Computed values

| compound | space group | case | method | remark | result |
|---|---|---|---|---|---|
| orthorhombic CSi7 | Amm2, orthorhombic | - | PET-OMat-S (machine-learned potential) | without LO-TO splitting | highest optical phonon frequency at Γ 629 cm^-1 |
| monoclinic Al7GaN8 | Cm, monoclinic | - | PBE0@PBE | - | calculated minimum direct energy gap 5.828 eV |
| trigonal ZnMgO2 | P3m1, trigonal | - | PET-MAD-S 1.6 (machine-learned potential) | - | atomic volume 11.8 Å^3/atom |
| Mn2SnTiO6 | R3 | - | rigid-ion Morse (force field) | without LO-TO splitting | highest optical phonon frequency at Γ 757 cm^-1 |
| B1 FeO | - | input structure in space group R-3m | BLYP | - | magnetization M 2.00 μ_B/atom |
| B27 TiSi | - | (001)-plane biaxial strain: +1.5% | revPBE | - | average DOS within approximately ±0.2 eV of the Fermi level 0.313 states/eV per atom |
| orthorhombic CoFe2Ti | Amm2, orthorhombic | - | DFT-PBE | - | ΔEf -0.14 eV/atom |
| orthorhombic Ni2Pd3Co | Amm2, orthorhombic | (001)-plane biaxial strain: +3% | DFT-PBEsol | - | lattice parameter a 4.426 Å; b-axis length 2.723 Å; c lattice constant 13.10 Å; crystal density 10.43 g/cm^3; mean distance to the closest neighbouring atom 2.512 Å; d_min(Pd–first shell) 2.503 Å |
| beta-PbO2 | - | +1.6% [110] uniaxial strain | PET-OMat-S (machine-learned potential) | - | strain energy Es 1.964 meV per atom; uniaxial stress (tension positive) 2.660 GPa |
| trigonal ZrWS3Se | P3m1, trigonal | (0001)-plane biaxial strain: -2.4% | GFN1-xTB (tight binding) | doubtful: it relaxed to a cell whose proportions differ from the given one's by over 8% | atomic volume 18.7 Å^3/atom |
| rhombohedral TaLiN2 | R-3m, rhombohedral | - | PET-OMat-S (machine-learned potential) | - | ΔEf -0.94 eV/atom |
| tetragonal ZrHfMg2O6 | P4/mmm, tetragonal | - | DFT-PBEsol | - | atomic volume 13.4 Å^3/atom |